Calculations on diffusion of the Al self-interstitial along the Σ9 (221)[1-10] symmetric tilt grain boundary in CsCl-type RuAl with RPBE (remark: not checked against measurements; a path might leave an antisite behind; may depend on the cell's width; the defect's lowest form includes an antisite, and might come apart) yield a minimum migration barrier over directions, relative to the bulk value of 2.06 eV and a migration barrier in the easiest direction minus the bulk's, plus the segregation energy of -2.72 eV. With DD-PBE0, we obtain for diffusion of the B interstitial or interstitialcy along the Σ9 (221)[1-10] symmetric tilt grain boundary in diamond-cubic Si (charge state 0) (remark: not checked against measurements; its electronic state is unsure) a minimum migration barrier over directions, relative to the bulk value of 0.85 eV and a migration barrier in the easiest direction minus the bulk's, plus the segregation energy of -0.20 eV. With r2SCAN, we obtain for diffusion of the Si self-interstitial along the Σ5 (210)[001] symmetric tilt grain boundary in fluorite NiSi2 (remark: not checked against measurements; the defect's lowest form includes an antisite, and might come apart) a minimum migration barrier over directions, relative to the bulk value of -0.57 eV and a migration barrier in the easiest direction minus the bulk's, plus the segregation energy of -4.45 eV.